Q: What does PBE0-D3(BJ)/SMD//B3LYP-D4 give for the cleavage of the Si–O bond by aqueous HF2⁻ in the Si(OSiH3)(OH)2-OSiH3 cluster model of SiO2 (3 extra explicit H2O, [etchant] = 1 M, associative pathway) (remark: this method missed its lab check)?
A: The Gibbs free energy barrier at 25 °C (largest rise from the reactants or any preceding minimum) is 51.8 kJ/mol and the per-bond log10 TST rate (rate in s⁻¹) for 1 M etchant at T = 25 °C is 3.7.

Q: What does r2SCAN meta-GGA give for the F_{O} defect in corundum (Al2O3) (charge-state-specific ground-state geometry) (remark: not checked against measurements)?
A: The relaxation volume (charge state -1, electron reservoir at the VBM) is 7.6 Å^3, the Ω_rel for q = -1 with EF at the conduction-band minimum is -0.3 Å^3, the change in formation energy per unit tensile biaxial strain in the (001) plane for charge state -1 with the Fermi level at the valence band maximum is -329 meV/%, the strain derivative of the defect formation energy for uniaxial stress along [100] (tensile strain positive), charge state -1, EF at the VBM, minimum over defect orientations is -175 meV/% and the max ∂E_form/∂ε for [100] uniaxial stress, tension positive, maximum taken over orientations, charge state q = -1, εF = VBM is -65 meV/%.

Task: estimate the ωB97M-V//ωB97X-D3(BJ) result for the gas-phase dissociative ionization e⁻ + AlOCl → AlCl + O⁺ + 2 e⁻ (remark: not checked against measurements).
Answer: thermochemical threshold Eth(0 K) 17.96 eV

Task: estimate the r2SCAN-D4//ωB97X-D3(BJ) result for the gas-phase dissociation AlH(NEtMe) → Al(NEtMe) + H (remark: not checked against measurements).
Answer: energy required to break the bond at T = 0 K 1.99 eV

Q: What does LAK on r2SCAN geometries give for an In atom (neighbours O at 2.08, 2.14, 2.14, 2.16 and 2.19 Å; nearest metal Zn at 3.17 Å; 5.1 Å from the defect) at an O vacancy (charge +1; the missing O was bonded to 1 In, 1 Ga and 2 Zn; nearest metals Ga at 1.9 Å, Zn at 2.0 Å, Zn at 2.3 Å, In at 2.8 Å and Ga at 3.5 Å) in amorphous In-Ga-Zn-O (In:Ga:Zn = 1:3:6) (remark: not checked against measurements; a learned potential made the glass; the isotropic part lacks core polarization; this form is never the stable one in HSE06)?
A: The ¹¹⁵In isotropic hyperfine coupling constant is 77.9 MHz, the smallest-magnitude eigenvalue of the In-115 hyperfine matrix is 75.7 MHz, the ¹¹⁵In A-tensor principal value (middle by absolute value) is 75.8 MHz and the ¹¹⁵In hyperfine coupling tensor principal component (largest in magnitude) is 82.1 MHz.

Q: What does harmonic transition-state theory on optB88-vdW//rev-vdW-DF2 give for the reaction AlCl2* → AlCl* + Cl* on Al-terminated RuAl(100) (remark: the same calculation in rev-vdW-DF2 missed its lab check on barriers)?
A: The log10 of the rate constant of the forward reaction in s⁻¹ at 200 °C is 9.5, the log10 of the rate constant of the forward reaction in s⁻¹ at 300 °C is 10.1, the log10 of the rate constant of the forward reaction in s⁻¹ at 400 °C is 10.5 and the common logarithm of the rate constant of the back reaction in s⁻¹ per site, at 300 °C and unit coverages is 10.0.

Q: What does optB88-vdW//r2SCAN+rVV10 give for the reaction [C2F3O2]* + MoCl5 → Cl* + [C2F3O2]MoCl4* at a full inhibitor layer of CF3COOH (bound by CF3COOH → C2O2F3* + ½ H2; 5.6 per nm²) on bare TiN(100) (1.78 nm² cell) (remark: not checked against measurements; from a constrained structure, not a true saddle)?
A: The transition-state energy relative to the separated reactants is 3.56 eV and the activation barrier from the adsorbed state is 4.03 eV.

Task: estimate the PBEsol (partly with r2SCAN force constants) + T-matrix and Boltzmann transport result for the Fe_{Ge} defect in zinc-blende GeSi (No. 216) (ordered cell, neutral defect density 1e20 cm⁻³) (remark: the same calculation in r2SCAN missed its lab check; from a small supercell, whose images affect the defect strongly; the real, disordered material conducts heat much less well).
Answer: κL (300 K, defect mass perturbation only) 101 W m⁻¹ K⁻¹ and lattice thermal conductivity at 300 K with defect scattering from force-constant changes only 68.7 W m⁻¹ K⁻¹

Task: estimate the B2GP-PLYP-D3(BJ)//ωB97X-D3(BJ) result for the gas-phase ion-pair formation e⁻ + ZrCl2(OMe) → ZrCl(OMe)⁺ + Cl⁻ + e⁻ (remark: not checked against measurements).
Answer: thermochemical threshold Eth(0 K) 8.31 eV

Q: What does optB88-vdW//rev-vdW-DF2 give for the reaction MoH2Cp2* → MoH2(Cp)* + (Cp)* on Mo(110) precovered with 4.6 NH per nm² (1.75 nm² surface supercell) (remark: the same calculation in rev-vdW-DF2 missed its lab check on clean surfaces' barriers; the clean surface was searched harder than the layer; the clean surface's value is doubtful)?
A: The ΔETS relative to the clean surface (gas-phase reference for both) is 0.68 eV.

Q: What does DFT-LDA give for orthorhombic Pca2₁ ZrO2 ((111) orientation, +3% biaxial strain, uniform P reversal, +P → tetragonal → -P) (remark: not checked against measurements; the tetragonal structure is no minimum here, so the path may pass by others)?
A: The transition-state energy for polarization switching, relative to the initial polar state is 16.9 meV per formula unit and the Ps along c (ΔP/2) is 47.1 μC/cm2.

Q: What does r2SCAN meta-GGA give for an O atom (neighbours In at 2.11 Å (which has 5 O), Ga at 2.14 Å (5 O), In at 2.20 Å (6 O), In at 2.36 Å (4 O); 3.3 Å from the defect) at an O vacancy holding one H (charge 0; as H on metal; the missing O was bonded to 1 In and 2 Ga; nearest metals In at 1.8 Å, Ga at 1.9 Å, Ga at 2.4 Å, Zn at 2.8 Å and In at 3.0 Å) in amorphous In-Ga-Zn-O (In:Ga:Zn = 2:3:1) (remark: not checked against measurements; a learned potential made the glass; this form is never the stable one in HSE06)?
A: The isotropic component of the ¹⁷O hyperfine tensor is -70.0 MHz, the ¹⁷O hyperfine tensor eigenvalue closest to zero is -57.5 MHz, the intermediate-magnitude principal value of the ¹⁷O hyperfine tensor is -57.8 MHz and the largest-magnitude principal value of the ¹⁷O hyperfine tensor is -94.8 MHz.

Q: What does r2SCAN meta-GGA give for the F_{i}-S_{O} complex in alpha-quartz SiO2 (No. 154) (charge -1, atom: S with 2 Si at 2.03 to 2.30 Å, part of the defect)?
A: The ground-state q_Bader(S) is -1.36 e.

Task: estimate the ωB97X-D3(BJ) result for the gas-phase silylation Ir(CH2CHCHCH2)Cp + SiH4 → Ir(CH2CHCHCH2)(SiH3) + CpH.
Answer: singlet TS entropy with respect to the isolated reactants (step 2 of 2, 298 K, 1 bar) -139.9 J/(mol K) and ΔE_ZPE (separated reactants → transition state of singlet step 2 of 2) 0.4 kJ/mol

Task: estimate the r2SCAN on r2SCAN+rVV10 geometries result for a free-standing (110) slab of monoclinic (P21/c) HfO2 with 8 cation layers (uncapped, biaxial strain: -1.5%) (remark: not checked against measurements).
Answer: surface energy σ (mean of both faces, relative to the equally strained crystal) 1.7 J/m2, E − E_bulk(monoclinic P21/c, unstrained) 522.7 meV per cation, bulk energy difference ΔE (equally strained parent crystal minus unstrained monoclinic P21/c) 26.1 meV per cation and unsigned vacuum potential jump ΔV_vac between opposite faces 0.00 eV

Task: estimate the ωB97M(2)//PBE0-D3(BJ) result for the gas-phase reaction Al(hfac)3 + H2O → Al(OH)(hfac)2 + Hhfac (hfac: hexafluoroacetylacetonato) (remark: not checked against measurements; the saddle lies below the separated products; the barrier from the reactants' complex may be much higher).
Answer: ΔH^‡ at 298 K for one step, referenced to isolated reactants 91.3 kJ/mol

Q: What does HSE06 on r2SCAN geometries give for an O atom (bonded to 2 In and 1 Ga; 3.42 Å from the defect) at interstitial H (charge -1; as H on metal; nearest metals Zn at 1.5 Å, Ga at 2.1 Å, In at 2.6 Å, In at 3.2 Å and Ga at 3.5 Å) in amorphous In-Ga-Zn-O (In:Ga:Zn = 2:1:1) (remark: such values missed their lab check; a learned potential made the glass; usually not the lowest form at this charge)?
A: The ¹⁷O quadrupole coupling constant (C_Q) is 5.03 MHz.

Q: What does r2SCAN+rVV10 give for an unsupported 8-cation-layer Hf0.5Zr0.5O2 (112) slab cleaved from the tetragonal P42/nmc phase (Miller indices referred to a 3.6 × 3.6 × 5.2 Å cell, alternating Hf and Zr planes, clean surface) (remark: not checked against measurements; the film left that phase as it relaxed, and what it became depends on the search)?
A: The slab energy in excess of the bulk crystal divided by the total area of both surfaces is 1.774 J/m2, the energy with respect to the bulk monoclinic (P21/c) phase is 602.5 meV per cation and the unsigned vacuum potential jump ΔV_vac between opposite faces is 0.00 eV.

Q: What does r2SCAN on HSE06 geometries give for the Vac_{Ga} defect in wurtzite GaN (charge 0, spin 3/2, about C3v symmetry, nucleus: Ga with 4 N at 1.91 to 1.97 Å, 1.91 Å from the atom with the most spin, mean of 3 alike) (remark: the isotropic part lacks core polarization; in a test radical the isotropic part was over 25% off the all-electron value)?
A: The A_iso(⁶⁹Ga) is -28.5 MHz and the ⁶⁹Ga anisotropic hyperfine parameter b (A∥ = a + 2b) is 0.24 MHz.

Task: estimate the ωB97X-D3(BJ) result for the gas-phase reaction CH3C(O)OH + cyclo[OSiH2OSiH2OSiH2] → CH3C(O)OSiH2OSiH2OSiH2OH (second reactant: a molecular model of a siloxane ring of three Si; surface modeled: silica).
Answer: activation entropy ΔS‡ at 298 K and 1 bar for the singlet pathway from isolated reactants -175.5 J/(mol K) and zero-point vibrational energy contribution to the enthalpy of activation from separated reactants along the singlet path 1.6 kJ/mol

Q: What does CCSD(T)//ωB97X-D3(BJ) give for the gas-phase electron-impact dissociative ionization e + WF(NH2) → WF⁺ + NH2 + 2e (remark: not checked against measurements; a ground state's spin is unsure)?
A: The thermochemical threshold Eth(0 K) is 12.44 eV.

Task: estimate the HSE06 on r2SCAN geometries result for an O atom (bonded to 1 In, 1 Ga and 1 Zn; to 1 In, 1 Ga and 2 Zn without the defect; 1.85 Å from the defect) at an O vacancy (charge +2; the missing O was bonded to 1 In and 3 Zn; nearest metals In at 2.2 Å, Zn at 2.3 Å, Zn at 2.4 Å, Zn at 2.5 Å and Ga at 3.6 Å) in low-density non-crystalline InGaZnO4 (mass density 5.24 g/cm³) (remark: such values missed their lab check; a learned potential made the glass; includes a lasting rearrangement of the glass).
Answer: ¹⁷O quadrupole coupling constant (C_Q) 5.99 MHz

Task: estimate the PBEsol + Kubo-Greenwood result for randomly placed N vacancies in HfN (Fm-3m) (5.8 per 100 lattice sites, or 12% of the N sites, atoms at rest, averaged over directions) (remark: not checked against measurements).
Answer: residual (zero-temperature) resistivity 67.6 μΩ-cm and ρ_res/c (c = defect concentration) 12 μΩ cm per % of sites

Q: What does HSE06 on r2SCAN geometries give for a Zn atom (bonded to 6 O; to 5 O without the defect; 3.66 Å from the defect) at an O vacancy (charge 0; the missing O was bonded to 1 In and 2 Ga; nearest metals Ga at 1.2 Å, In at 1.9 Å, Ga at 2.1 Å, Ga at 3.3 Å and Zn at 3.4 Å) in amorphous In-Ga-Zn oxide (In:Ga:Zn = 2:1:2) (remark: such values missed their lab check; a learned potential made the glass; it may ionize in a larger cell)?
A: The ⁶⁷Zn NQCC (C_Q) is 17.4 MHz.

Q: What does RPBE on r2SCAN+rVV10 geometries give for one Au atom on free-standing graphene with a single C vacancy, at 6% biaxial tension (remark: the same calculation in r2SCAN+rVV10 missed its lab check)?
A: The adsorption energy at the most stable site, relative to the isolated atom (positive = bound) is 3.05 eV, the ΔETS for atom permeation, referenced to the gas-phase atom is -2.20 eV, the ΔE at the most stable site, relative to an adatom on the defect-free sheet is -3.15 eV and the saddle-point energy for permeation through the sheet, relative to an adatom on the pristine sheet is -2.30 eV.

Task: estimate the optB88-vdW//rev-vdW-DF2 result for tmeda adsorbed on Ni/Si-terminated NiSi(010) (axes b < a < c) (tmeda: tetramethylethylenediamine) (remark: the same calculation in rev-vdW-DF2 missed its lab check on binding energies).
Answer: free energy of adsorption with harmonic vibrational contributions at 200 °C and 10 Pa -0.01 eV, free energy of adsorption with harmonic vibrational contributions at 300 °C and 10 Pa 0.29 eV and free energy of adsorption with harmonic vibrational contributions at 400 °C and 10 Pa 0.59 eV

Task: estimate the r2SCAN meta-GGA result for a Zn atom (neighbours O at 1.97, 2.00 and 2.07 Å; H at 1.65 Å; nearest metal Zn at 2.67 Å; 1.65 Å from the defect) at interstitial H (charge -1; as H on metal; nearest metals Zn at 1.6 Å, In at 1.9 Å, Zn at 2.4 Å, Zn at 2.7 Å and In at 2.8 Å) in amorphous In-Zn-O with In:Zn = 1:1 (remark: such values missed their lab check; a learned potential made the glass; usually not the lowest form at this charge).
Answer: ⁶⁷Zn NQCC (C_Q) 34.5 MHz and electric field gradient asymmetry parameter 0.36

Task: estimate the rev-vdW-DF2 result for loss of one Cl atom from adsorbed MoOCl4 to the surface, forming MoOCl3* and Cl*, on Si-terminated MoSi2(112) in the tetragonal phase (remark: this method puts whole depositions too far uphill; the surface itself rearranges).
Answer: reaction energy relative to isolated adsorbed species, without coadsorbate interactions -1.36 eV

Task: estimate the ωB97M-V//ωB97X-D3(BJ) result for the removal of one hydrogen atom from an isolated AsH2(OH) molecule to leave AsH(OH) (remark: not checked against measurements).
Answer: energy required to break the bond at T = 0 K 2.91 eV

Task: estimate the CCSD(T)//ωB97X-D3(BJ) result for the gas-phase reaction e + PFCl2 → PFCl + Cl⁺ + 2e (remark: not checked against measurements).
Answer: thermochemical threshold Eth(0 K) 16.34 eV

Q: What does ωB97M-V/SMD//B3LYP-D4 give for the aqueous cleavage of the In-O bond of In(OH)2(H2O)-OZn(OH)(H2O)2 (a cluster model of an oxide of In, Ga, Zn or Sn, such as IGZO or ITO) by F⁻ (pathway with the entering group first bound to the metal, at 1 M etchant with 3 more explicit waters) (remark: this method missed its lab check; the metal has fewer neighbors than in many solids, so may react far more easily than its film; the metal may hold too few waters; ωB97M-V's barriers on metals are below measured ones; forms with a further bridge, which can be much lower, were left out)?
A: The gas-phase electronic energy component of the Gibbs free energy of activation at 25 °C is 41.8 kJ/mol, the continuum solvation contribution to the Gibbs energy of activation at 25 °C is 1.8 kJ/mol, the vibrational zero-point term in the activation Gibbs energy at T = 25 °C is -4.6 kJ/mol, the thermal enthalpy correction to ΔG‡ (excluding ZPE) at 25 °C is -0.1 kJ/mol and the contribution of the entropy of activation to ΔG‡ at 25 °C (−TΔS‡) is -1.1 kJ/mol.

Task: estimate the r2SCAN-D4//ωB97X-D3(BJ) result for the gas-phase electron-impact dissociative ionization e + HCOCl → CHCl⁺ + O + 2e (remark: not checked against measurements).
Answer: thermochemical threshold Eth(0 K) 16.87 eV